Calculated properties

Task: estimate the AM05+U result for Tl2VF4 in I4/mmm (under biaxial strain of +0.8% in the (001) plane).
Answer: calculated VBM–CBM gap 0.21 eV